Computed values

YbGa in Pm$\bar{3}$m, No. 221 | DFT (PBE) | total magnetic moment per atom: 0.00 μB per atom
CuSeCl$_{7}$ in P1, No. 1 | r2SCAN meta-GGA | total magnetic moment per atom: 0.00 μB per atom
ordered Rb$_{0.5}$Na$_{0.5}$I in R$\bar{3}$m, No. 166 | r2SCAN+rVV10 | total magnetic moment per atom: 0.00 μB per atom
ThRhH$_{3}$ in Pm$\bar{3}$m, No. 221 | r2SCAN meta-GGA | total magnetic moment per atom: 0.00 μB per atom
Sr2Cd in I4/mmm | r2SCAN meta-GGA | total magnetic moment per atom: 0.00 μB per atom
LiLaO(OH)$_{2}$ in Fmmm, No. 69 | HSE06 hybrid DFT | total magnetic moment per atom: 0.00 μB per atom
lutetium oxyiodide in P4/nmm, No. 129 | r2SCAN+rVV10 | total magnetic moment per atom: 0.00 μB per atom
Sc$_{2}$OSI$_{2}$ in P2$_{1}$/m, No. 11 | vdW-DF-cx | total magnetic moment per atom: 0.00 μB per atom
Ca$_{2}$Pd$_{4}$Zn$_{3}$Al$_{3}$ in P6/mmm, No. 191 | r2SCAN+rVV10 | total magnetic moment per atom: 0.00 μB per atom
Be$_{2}$ThSe$_{4}$ in Cccm, No. 66 | r2SCAN meta-GGA | total magnetic moment per atom: 0.00 μB per atom
PbPoO$_{3}$ in P4$_{1}$, No. 76 | r2SCAN meta-GGA | total magnetic moment per atom: 0.00 μB per atom
SrSnGeSe3S in Cc | r2SCAN+rVV10 | total magnetic moment per atom: 0.00 μB per atom
Sc2Br5Cl in Cm | r2SCAN+D4 | total magnetic moment per atom: 0.00 μB per atom
LaBi3O4S2 in Pc | r2SCAN meta-GGA | total magnetic moment per atom: 0.00 μB per atom
RbAuH$_{4}$ in I4/mcm, No. 140 | DFT (PBEsol) | total magnetic moment per atom: 0.00 μB per atom
boron oxide in Fdd2, No. 43 | r2SCAN meta-GGA | total magnetic moment per atom: 0.00 μB per atom
NiCoF$_{6}$ in P$\bar{1}$, No. 2 | r2SCAN+U | total magnetic moment per atom: 0.00 μB per atom
NaHgAs in P4/nmm | r2SCAN meta-GGA | total magnetic moment per atom: 0.00 μB per atom
zinc-blende GaP in F-43m | r2SCAN meta-GGA | total magnetic moment per atom: 0.00 μB per atom
In$_{2}$ZrSi$_{3}$O$_{9}$ in P6$_{3}$/m, No. 176 | HSE06 hybrid DFT | total magnetic moment per atom: 0.00 μB per atom
KBeBr$_{3}$ in C2/m, No. 12 | r2SCAN+rVV10 | total magnetic moment per atom: 0.00 μB per atom
bismuth tantalate in Cmc2$_{1}$, No. 36 | r2SCAN+D3 | total magnetic moment per atom: 0.00 μB per atom
Li$_{2}$CuAl in R$\bar{3}$m, No. 166 | r2SCAN+rVV10 | total magnetic moment per atom: 0.00 μB per atom
ScIr$_{2}$B$_{2}$ in P3$_{1}$, No. 144 | r2SCAN meta-GGA | total magnetic moment per atom: 0.00 μB per atom